First-principles data

## orthorhombic Ti5Ta2Nb (Fmm2, #42), neutral Ta_{Nb} defect, periodic cell with 32 atoms
MS-PBEl results
density of electronic states g(E) within roughly 0.4 eV on either side of the Fermi level: 1.312 states/eV per atom

## Ir3Si (I4/mcm), Rh substituting for Ir (13-fold site), 1 in 24
r2SCAN+SOC results
density of electronic states g(E) within roughly 0.4 eV on either side of the Fermi level: 0.559 states/eV per atom

## triclinic Sc3Ir6Al2Ga19 (P1, #1), middle pair
r2SCAN+SOC results
density of electronic states g(E) within roughly 0.4 eV on either side of the Fermi level: 0.390 states/eV per atom

## tetragonal CeRuSiH (P4/nmm, #129), neutral Vac_{H} defect, periodic cell with 32 atoms
DFT-PBEsol results
density of electronic states g(E) within roughly 0.4 eV on either side of the Fermi level: 1.837 states/eV per atom
electron spin polarization in an energy window around EF: 30.42 %
total magnetic moment per cell: 3.688 μB
largest atomic spin magnetic moment: 0.341 μB

## tetragonal La2Pd4CuGa3 (P-4m2, #115), neutral Vac_{Pd} defect (site 3 of 3), periodic cell with 30 atoms
hybrid DFT (HSE06) results
density of electronic states g(E) within roughly 0.4 eV on either side of the Fermi level: 0.528 states/eV per atom

## trigonal ScRu3Sn2 (P-3m1, #164), neutral Sc_{Sn} defect (site 1 of 3), periodic cell with 36 atoms
DFT-PBEsol results
density of electronic states g(E) within roughly 0.4 eV on either side of the Fermi level: 0.586 states/eV per atom

## trigonal Ba2SrAu6 (P-31m, #162), neutral O_{i} defect, periodic cell with 27 atoms
hybrid DFT (HSE06) results
remark: doubtful: the average over energy may be far from the value at the Fermi level itself, and can even change the other way
density of electronic states g(E) within roughly 0.4 eV on either side of the Fermi level: 0.234 states/eV per atom

## Au3Cu2 (I4/mmm), Li substituting for Cu, 1 in 10
hybrid DFT (HSE06) results
density of electronic states g(E) within roughly 0.4 eV on either side of the Fermi level: 0.205 states/eV per atom

## Mn3Al10 (P63/mmc), Ga substituting for Al (13-fold site), 1 in 20
DFT (r2SCAN) results
density of electronic states g(E) within roughly 0.4 eV on either side of the Fermi level: 0.389 states/eV per atom
electron spin polarization in an energy window around EF: -14.23 %
total magnetic moment per cell: 10.69 μB
largest atomic spin magnetic moment: 2.138 μB

## CuAl2-type In2Cu (I4/mcm)
DFT-PBEsol results
density of electronic states g(E) within roughly 0.4 eV on either side of the Fermi level: 0.363 states/eV per atom

## A15 Nb3Ga (Pm-3n)
DFT-PBEsol results
density of electronic states g(E) within roughly 0.4 eV on either side of the Fermi level: 1.246 states/eV per atom

## tetragonal In3S4 (I41/amd, #141)
HISS results
density of electronic states g(E) within roughly 0.4 eV on either side of the Fermi level: 0.293 states/eV per atom